Computed values

With GGA-PBE, we obtain for a nanosheet of SnHfSe4 a work function of 5.8 eV.